Simulation summary

Calculations on MnTi4Se8 (No. 119) with PBEsol+DMFT yield a largest lasting moment of a d shell in the paramagnet of 4.304 μB and a largest instantaneous moment of a d shell of 4.369 μB.
With PBEsol+DMFT, we obtain for Ni3Co5 (No. 65) a largest lasting moment of a d shell in the paramagnet of 1.016 μB, a largest instantaneous moment of a d shell of 1.676 μB and a mass enhancement of the quasiparticles of 2.583.
Calculations on the (010) surface of Co4Ni (Immm) (3.5 Å film) with PBEsol+DMFT yield a largest lasting moment of a d shell in the paramagnet of 1.344 μB, a largest instantaneous moment of a d shell of 1.779 μB and a mass enhancement of the quasiparticles of 4.253.
With PBEsol+DMFT, we obtain for CoYSb2 (101) (No. 129) (t_film = 7.8 Å) a largest lasting moment of a d shell in the paramagnet of 0.506 μB, a largest instantaneous moment of a d shell of 1.463 μB and a mass enhancement of the quasiparticles of 1.624.